Formula & System & Method & Remark & E$_{TS}$ − E$_{IS}$, with the reactants adsorbed separately as the initial state [eV] \\
\hline
reaction Ru(acac)* + H* → Ru* + Hacac* on Ru(10-15) & Hacac: acetylacetone (enol), acac: acetylacetonate & RPBE//rev-vdW-DF2 & the saddle is only one stage's, and another may be higher; DFT didn't follow the whole path & 1.84 \\